According to HISS, the Si<sub>Hf</sub>–V<sub>O</sub> center in monoclinic HfO<sub>2</sub> (space group P2<sub>1</sub>/c) (O site with 3 Hf ligands, mean bond length 2.08 Å, net spin moment 1 μB when the charge is +1 and 0 μB when it is 0, metastable geometry at charge 0) (remark: one charge is never the lowest (negative U); such values missed their lab check) has a photon energy of vertical emission on electron capture at charge +1, if radiative of 0.14 eV and a Franck-Condon photoionization energy for electron release from charge 0 of 2.61 eV.
At the HSE06 level, Al on Si's site next to interstitial C in diamond cubic Si (space group Fd-3m) (net spin 0 μB at charge +1 and 1 μB at charge 0, in a metastable form at charge +1) (remark: the same atoms are lower as another defect; one charge would lose its carrier to a band; such energies were too low in their lab check) shows a photon energy of vertical emission on electron capture at charge +1, if radiative of 1.13 eV.